{"compound": "Hg4SSe3", "space_group": "P3m1", "system": "on the lattice of Cd4SSe3", "method": "PBEsol", "remark": "without LO-TO splitting", "highest phonon wavenumber at q = 0 (without LO–TO splitting) [cm^-1]": 255}
{"compound": "Na2TiCl6", "space_group": "Fm-3m, cubic", "method": "HSE06", "calculated band gap [eV]": 3.35}
{"compound": "ZrTi2Hf2N5", "space_group": "R3m, rhombohedral", "method": "LAK", "density of states within about 0.2 eV of the Fermi energy [states/eV per atom]": 0.342}
{"compound": "CdCo2O3", "space_group": "C2/m, monoclinic", "system": "+2% biaxial strain parallel to (001)", "method": "PBE", "magnetic moment [μ_B/atom]": 0.00}